First-principles data

amorphous In-Ga-Zn oxide (In:Ga:Zn = 4:2:3), In atom (bonded to 5 O at 2.09 to 2.35 Å), defect-free, quenched sample 2 | LAK on r2SCAN geometries (remark: such values missed their lab check, which had only other elements; a learned potential made the glass) | ¹¹⁵In quadrupolar coupling constant C_Q -174 MHz
amorphous InGaZnO_x (In/Ga/Zn molar ratio 4/1/1), In atom (bonded to 5 O; 3.86 Å from the defect) at interstitial H (charge -1; as H on metal; nearest metals In at 1.9 Å, Zn at 2.0 Å, In at 2.0 Å, Ga at 3.2 Å and In at 3.5 Å) | r²SCAN (remark: such values missed their lab check, which had only other elements; a learned potential made the glass; usually not the lowest form at this charge) | ¹¹⁵In quadrupolar coupling constant C_Q 109 MHz | quadrupolar asymmetry parameter η_Q 0.69
low-density amorphous structure of InGaZnO4 at 5.53 grams per cubic centimetre, In atom (bonded to 5 O; to 6 O without the defect; 2.74 Å from the defect) at interstitial H (charge -1; as H on metal; nearest metals In at 1.7 Å, Zn at 2.7 Å, In at 2.7 Å, Zn at 3.9 Å and Ga at 3.9 Å) | HSE06 on r2SCAN geometries (remark: such values missed their lab check, which had only other elements; a learned potential made the glass; usually not the lowest form at this charge; includes a lasting rearrangement of the glass; the sign means little, as η is near 1) | ¹¹⁵In quadrupolar coupling constant C_Q -211 MHz
In-Zn-O in the amorphous phase (In:Zn at. ratio 1:1), In atom (bonded to 5 O and 1 H; to 5 O without the defect; 2.09 Å from the defect) at interstitial H (charge -1; as H on metal; nearest metals Zn at 1.6 Å, In at 2.1 Å, In at 2.3 Å, Zn at 2.6 Å and Zn at 3.1 Å) | r²SCAN (remark: such values missed their lab check, which had only other elements; a learned potential made the glass; usually not the lowest form at this charge; includes a lasting rearrangement of the glass) | ¹¹⁵In quadrupolar coupling constant C_Q 249 MHz | quadrupolar asymmetry parameter η_Q 0.42
amorphous InGaZnO_x (In/Ga/Zn molar ratio 5/1/3), In atom (bonded to 5 O; 3.90 Å from the defect) at an O vacancy holding one H (charge +1; as H on metal; the missing O was bonded to 2 In and 1 Zn; nearest metals In at 2.1 Å, In at 2.1 Å, Zn at 2.2 Å, In at 3.2 Å and Zn at 3.2 Å) | HSE06 on r2SCAN geometries (remark: such values missed their lab check, which had only other elements; a learned potential made the glass) | ¹¹⁵In quadrupolar coupling constant C_Q 184 MHz
amorphous InGaZnO_x (In/Ga/Zn molar ratio 10/1/1), In atom (bonded to 4 O; to 5 O without the defect; 2.05 Å from the defect) at an O vacancy (charge 0; the missing O was bonded to 3 In; nearest metals In at 1.7 Å, In at 2.1 Å, In at 2.1 Å, In at 3.1 Å and In at 3.6 Å) | LAK on r2SCAN geometries (remark: such values missed their lab check, which had only other elements; a learned potential made the glass) | ¹¹⁵In quadrupolar coupling constant C_Q 232 MHz
amorphous InGaZnO_x (In/Ga/Zn molar ratio 3/1/1), In atom (bonded to 6 O; 2.83 Å from the defect) at interstitial H (charge +1; as a hydroxyl; nearest metals In at 2.6 Å, In at 2.7 Å, In at 2.8 Å, Ga at 2.8 Å and In at 3.0 Å) | LAK on r2SCAN geometries (remark: such values missed their lab check, which had only other elements; a learned potential made the glass) | ¹¹⁵In quadrupolar coupling constant C_Q -297 MHz
amorphous InGaZnO_x (In/Ga/Zn molar ratio 2/1/2), In atom (bonded to 5 O; 3.82 Å from the defect) (the higher in coupling of 2 such) at interstitial H (charge -1; as H on metal; nearest metals Zn at 1.7 Å, Zn at 1.7 Å, In at 2.7 Å, In at 3.2 Å and Zn at 3.4 Å) | HSE06 on r2SCAN geometries (remark: such values missed their lab check, which had only other elements; a learned potential made the glass; usually not the lowest form at this charge) | ¹¹⁵In quadrupolar coupling constant C_Q 163 MHz
amorphous InGaZnO_x (In/Ga/Zn molar ratio 5/1/6), In atom (bonded to 5 O; to 6 O without the defect; 2.66 Å from the defect) at an O vacancy (charge 0; the missing O was bonded to 2 In, 1 Ga and 1 Zn; nearest metals Ga at 1.6 Å, In at 1.8 Å, Zn at 2.3 Å, In at 2.7 Å and In at 3.5 Å) | LAK on r2SCAN geometries (remark: such values missed their lab check, which had only other elements; a learned potential made the glass) | ¹¹⁵In quadrupolar coupling constant C_Q -284 MHz
amorphous InGaZnO_x (In/Ga/Zn molar ratio 3/1/2), In atom (bonded to 5 O; 3.25 Å from the defect) at interstitial H (charge -1; as a hydroxyl; nearest metals Ga at 2.4 Å, In at 2.6 Å, Zn at 2.7 Å, In at 2.7 Å and In at 2.9 Å) | HSE06 on r2SCAN geometries (remark: such values missed their lab check, which had only other elements; a learned potential made the glass; metals trap two of the electrons, and in HSE06 such forms are almost never as stable as charge +1; includes a lasting rearrangement of the glass) | ¹¹⁵In quadrupolar coupling constant C_Q 220 MHz
amorphous form of In2O3, In atom (bonded to 5 O; 3.82 Å from the defect) at an O vacancy holding one H (charge +1; as H on metal; the missing O was bonded to 4 In; nearest metals In at 1.8 Å, In at 2.6 Å, In at 2.6 Å, In at 3.6 Å and In at 3.6 Å) | LAK on r2SCAN geometries (remark: such values missed their lab check, which had only other elements; a learned potential made the glass; includes a lasting rearrangement of the glass) | ¹¹⁵In quadrupolar coupling constant C_Q 141 MHz
In-Ga-O in the amorphous phase (In:Ga at. ratio 3:1), In atom (bonded to 6 O; 2.66 Å from the defect) at an O vacancy holding two H (charge +2; as one H on metal and a hydroxyl; the missing O was bonded to 1 In and 2 Ga; nearest metals In at 1.8 Å, Ga at 1.8 Å, Ga at 2.7 Å, Ga at 2.9 Å and Ga at 3.5 Å) | LAK on r2SCAN geometries (remark: such values missed their lab check, which had only other elements; a learned potential made the glass) | ¹¹⁵In quadrupolar coupling constant C_Q 137 MHz